Compound & Symmetry & System & Theory & Remark & Energy relative to the P42/mnm structure [meV/atom] \\
\hline
CO2 & P42/mnm & started as P41212 & LDA & doubtful: it includes the strain energy of another functional's geometry & -0.15 \\